DFT results

Calculations on As_Ga in wurtzite gallium nitride in P63mc, #186 (charge +1, spin 1/2, about C3v symmetry, nucleus: Ga with 4 N at 1.95 Å, 3.03 Å from the atom with the most spin) with DFT-HSE06 (remark: this charge is never the stable one) yield a nuclear quadrupole coupling constant (NQCC) of gallium-69 of 2.39 MHz, an EFG asymmetry (V_xx − V_yy)/V_zz of 0.00, an atomic spin population (Voronoi partitioning) of 0.003 electrons, a s-orbital spin population in the atom's PAW sphere of -0.001 electrons, a p-projected spin magnetization within the atom's PAW sphere of -0.001 electrons and a d-orbital spin population in the atom's PAW sphere of 0.001 electrons.